* adsorbate-free (100) surface of Si0.5Ge0.5 with p(2×2)-ordered tilted dimers, C atom (bonded to 3 H and C; one of 2 alike) of intact adsorbed acetylacetone (enol), adsorption density 0.82 nm⁻²: r2SCAN+rVV10 (remark: one random arrangement of the alloy) C-H bond distance 1.09 angstrom, internuclear distance of the carbon-carbon bond 1.51 angstrom, height h above the top non-H atom of the adsorbate-free slab 2.0 angstrom
* α-cristobalite SiO2(101) with 4.9 Q³ silanols/nm², C atom (bonded to 2 H, C and Al; C-C 1.54 Å, C-Al 1.97 Å) of intact adsorbed AlEt2Cl, adsorption density 0.61 nm⁻²: r2SCAN+rVV10 C-H bond distance 1.10 angstrom, height h above the top non-H atom of the adsorbate-free slab 1.6 angstrom
* hydroxylated α-Al2O3(0001) (15.3 bridging OH/nm²), C atom (in C4H10AlO; bonded to 2 H, C and Al) of the adsorbed product of the step O-AlEt2* + H2O2 → O-AlEt(OEt)* + H2O (earlier: AlEt3 monomer binds at O-H and loses Et as C2H6), adsorption density 0.73 nm⁻²: r2SCAN+rVV10 (remark: the product may have lower forms) C-H bond distance 1.10 angstrom, internuclear distance of the carbon-carbon bond 1.54 angstrom, C-Al bond distance 1.98 angstrom, height h above the top non-H atom of the adsorbate-free slab 2.7 angstrom
* amorphous InGaZnO4 with 6.9 OH groups/nm², C atom (in C6H16N2Zr; bonded to 2 H, N and C; one of 2 alike) of the adsorbed product of the step O-H* + O-Zr(NEtMe)3* → (O)2Zr(NEtMe)2* + HNEtMe (earlier: Zr(NEtMe)4 binds at O-H and loses NEtMe as HNEtMe), adsorption density 0.86 nm⁻²: r2SCAN+rVV10 (remark: one small patch, and a learned potential made the glass; the surface is metastable, as it has a lower form; the product may have lower forms) C-H bond distance 1.10 angstrom, C-N bond distance 1.45 angstrom, internuclear distance of the carbon-carbon bond 1.53 angstrom, height h above the top non-H atom of the adsorbate-free slab 2.1 angstrom
* bare, unpassivated (-111) surface of the monoclinic polymorph of ZrO2, C atom (bonded to H, O and 2 C) of intact adsorbed AlMe2(OiPr), adsorption density 0.75 nm⁻²: r2SCAN+rVV10 C-H bond distance 1.10 angstrom, C-O bond distance 1.44 angstrom, internuclear distance of the carbon-carbon bond 1.52 angstrom, height h above the top non-H atom of the adsorbate-free slab 1.8 angstrom
* hydroxylated monoclinic HfO2(-111) slab carrying 2.3 terminal OH groups, 2.3 bridging OH groups and 2.3 H2O molecules per square nanometer of surface, C atom (bonded to H and 2 C) of intact adsorbed acetylacetone (enol), adsorption density 0.76 nm⁻²: r2SCAN+rVV10 (remark: at best metastable, as a reacted form is lower) C-H bond distance 1.08 angstrom, smallest bond length d(C–C) 1.37 angstrom, maximum C–C bond length 1.42 angstrom, height h above the top non-H atom of the adsorbate-free slab 2.4 angstrom
* GaAs(110) surface with every topmost Ga capped by one OH and every topmost As by one H, C atom (in C2H5Zn; bonded to 2 H, C and Zn) of the adsorbed product of the step O-H* + ZnEt2 → O-ZnEt* + C2H6, adsorption density 0.74 nm⁻²: r2SCAN+rVV10 (remark: the surface is metastable, as it has a lower form; the product may have lower forms) C-H bond distance 1.09 angstrom, internuclear distance of the carbon-carbon bond 1.53 angstrom, C-Zn bond distance 1.94 angstrom, height h above the top non-H atom of the adsorbate-free slab 2.4 angstrom
* H/Ru(0001) (1 ML, fcc hollow), C atom (bonded to 3 H and C; one of 3 alike) of intact adsorbed (3-aminopropyl)triethoxysilane, adsorption density 0.63 nm⁻²: r2SCAN+rVV10 (remark: at best metastable, as a reacted form is lower) C-H bond distance 1.09 angstrom, internuclear distance of the carbon-carbon bond 1.51 angstrom, height h above the top non-H atom of the adsorbate-free slab 4.1 angstrom
* β-Si3N4(0001) (6.0 NH2/nm², 6.0 NH/nm²), C atom (in a molecule with no bond to the surface; bonded to 2 H, N and C; one of 4 alike) of intact adsorbed Hf(NEtMe)4, adsorption density 0.67 nm⁻²: r2SCAN+rVV10 C-H bond distance 1.10 angstrom, C-N bond distance 1.45 angstrom, internuclear distance of the carbon-carbon bond 1.53 angstrom, height h above the top non-H atom of the adsorbate-free slab 6.6 angstrom
* pristine W(110), C atom (in C5H5; bonded to H and 2 C, and to 2 W of the surface) of the adsorbed product of the step CoCp2 → Co(C5H5)* + C5H5*, adsorption density 0.88 nm⁻²: r2SCAN+rVV10 (remark: the product may have lower forms) C-H bond distance 1.08 angstrom, smallest bond length d(C–C) 1.47 angstrom, maximum C–C bond length 1.48 angstrom, shortest C–W bond length to the surface 2.42 angstrom, d_max(C–W) to the surface 2.50 angstrom, height h above the top non-H atom of the adsorbate-free slab 2.1 angstrom
* bare, distorted (100) surface of cubic TaN, C atom (bonded to H, O and 2 C; one of 4 alike) of intact adsorbed Ti(OiPr)4, adsorption density 0.65 nm⁻²: r2SCAN+rVV10 (remark: the thin slab distorts; the surface is metastable, as it has a lower form) C-H bond distance 1.10 angstrom, C-O bond distance 1.43 angstrom, internuclear distance of the carbon-carbon bond 1.52 angstrom, height h above the top non-H atom of the adsorbate-free slab 2.5 angstrom
* hydroxylated MgO(111), with 13.1 bridging OH per nm², C atom (bonded to 2 H, C and Zn; one of 2 alike) of intact adsorbed ZnEt2, coverage 1.09 per nm²: r2SCAN+rVV10 C-H bond distance 1.10 angstrom, internuclear distance of the carbon-carbon bond 1.54 angstrom, C-Zn bond distance 2.00 angstrom, height h above the top non-H atom of the adsorbate-free slab 2.9 angstrom
* (001)-oriented anatase TiO2 after surface hydroxylation (4.7 × 10¹⁴ terminal OH groups/cm²), C atom (in C4H11O3Ti; bonded to 3 H and C; one of 2 alike) of the adsorbed product of the step O-Ti(OEt)3* + H2O → O-Ti(OH)(OEt)2* + EtOH (earlier: Ti(OEt)4 monomer binds at O-H and loses OEt as EtOH), adsorption density 0.78 nm⁻²: r2SCAN+rVV10 (remark: the real surface's full reconstruction is left out; the product may have lower forms) C-H bond distance 1.09 angstrom, internuclear distance of the carbon-carbon bond 1.51 angstrom, height h above the top non-H atom of the adsorbate-free slab 2.9 angstrom
* (111) surface of platinum with 25% of its fcc hollows occupied by oxygen in a 2×2 superstructure, C atom (in C9H9O3Ru; bonded to 2 H, C and Ru; C-C 1.43 Å, C-Ru 2.18 Å) of the adsorbed product of the step Ru(dmbd)(CO)3 → C9H9O3Ru* + H* (Ru(dmbd)(CO)3 dissociates at a C-H bond of one of the diene's methyls; dmbd = 2,3-dimethylbutadiene), adsorption density 0.94 nm⁻²: r2SCAN+rVV10 (remark: the program warned about the relaxation's electronic state; the product may have lower forms) C-H bond distance 1.09 angstrom, height h above the top non-H atom of the adsorbate-free slab 3.3 angstrom
* bare Si(100) in the p(2×2) buckled-dimer reconstruction, C atom (in C4H10N; bonded to 2 H, N and C; one of 2 alike) of reacted SiH2(NEt2)2 (split into C4H12NSi (on Si) and C4H10N (on Si)), adsorption density 0.42 nm⁻²: r2SCAN+rVV10 (remark: other products may be lower) C-H bond distance 1.10 angstrom, C-N bond distance 1.46 angstrom, internuclear distance of the carbon-carbon bond 1.52 angstrom, height h above the top non-H atom of the adsorbate-free slab 2.6 angstrom
* pristine β-Ga2O3(010), C atom (in C4H12N2Si; bonded to 3 H and N; C-N 1.49 Å; one of 3 alike) of reacted SiH(NMe2)3 (split into C4H12N2Si (on Ga and O), H (on Ga) and C2H6N (on Ga)), adsorption density 0.73 nm⁻²: r2SCAN+rVV10 (remark: the surface is metastable, as it has a lower form; other products may be lower) C-H bond distance 1.09 angstrom, height h above the top non-H atom of the adsorbate-free slab 2.2 angstrom
* bare Cu(100), C atom (bonded to H, 2 C and Ru, and to Cu of the surface) of intact adsorbed Ru(EtCp)2, coverage 0.99 per nm²: r2SCAN+rVV10 (remark: partly dissociated, with a bond stretched by over 18%) C-H bond distance 1.14 angstrom, internuclear distance of the carbon-carbon bond 1.45 angstrom, C-Ru bond distance 2.53 angstrom, adsorbate–surface C–Cu bond length 2.07 angstrom, height h above the top non-H atom of the adsorbate-free slab 2.0 angstrom
* pristine Ir(111), C atom (in CH3; bonded to 3 H, and to Ir of the surface) of the adsorbed product of the step AlMe2(OiPr) → AlMe(OiPr)* + Me*, adsorption density 0.98 nm⁻²: r2SCAN+rVV10 (remark: the product may have lower forms) C-H bond distance 1.09 angstrom, adsorbate–surface C–Ir bond length 2.11 angstrom, height h above the top non-H atom of the adsorbate-free slab 2.2 angstrom
* cubic carbon (Fd-3m), C self-interstitial paired with H at an interstitial site, charge state 0, Cs symmetry: DFT-r2SCAN C-H bond distance at the defect site 1.011 angstrom, net spin magnetic moment 1 μ_B
* bare Ge(100) in the p(2×2) buckled-dimer reconstruction, C atom (bonded to H and 2 C, and to Ge of the surface; one of 2 alike) of intact adsorbed benzene, adsorption density 0.78 nm⁻²: r2SCAN+rVV10 C-H bond distance 1.09 angstrom, internuclear distance of the carbon-carbon bond 1.48 angstrom, adsorbate–surface C–Ge bond length 2.08 angstrom, height h above the top non-H atom of the adsorbate-free slab 1.6 angstrom
* clean RuAl(110) surface, C atom (bonded to H, 2 C and Mg; one of 2 alike) of intact adsorbed MgCp2, adsorption density 1.00 nm⁻²: r2SCAN+rVV10 (remark: partly dissociated, with a bond stretched by over 18%; at best metastable, as a reacted form is lower) C-H bond distance 1.09 angstrom, internuclear distance of the carbon-carbon bond 1.42 angstrom, C-Mg bond distance 2.40 angstrom, height h above the top non-H atom of the adsorbate-free slab 3.6 angstrom